formula & symmetry & case & method & result \\
\hline
Sr₃B₂O₆(0001) & R3̄c & - & DFT (r2SCAN) & adsorption energy of H2O on a metal or metalloid ion -0.84 eV; adsorption energy of CO on a metal or metalloid ion -0.25 eV; adsorption energy of CO on a metal or metalloid ion less that of H2O 0.59 eV \\
Mg3NiO4 & Pm-3m & (100) surface & r2SCAN+U & adsorption energy of H2O on a metal or metalloid ion -0.63 eV; adsorption energy of CO on a metal or metalloid ion -0.44 eV; adsorption energy of CO on a metal or metalloid ion less that of H2O 0.19 eV \\
VHfO₄(0 1 0) & C2/m & on: cation, u: V 0.1 & r2SCAN+U with 0.1 eV on V & adsorption energy of H2O on a metal or metalloid ion -1.12 eV; adsorption energy of NH3 on a metal or metalloid ion -1.22 eV; adsorption energy of H2O on a metal or metalloid ion less that of NH3 0.10 eV \\
m-NbLaO₄(0 1 0) & - & - & DFT (r2SCAN) & adsorption energy of H2O on a metal or metalloid ion -0.93 eV; adsorption energy of NH3 on a metal or metalloid ion -0.90 eV; adsorption energy of H2O on a metal or metalloid ion less that of NH3 -0.03 eV \\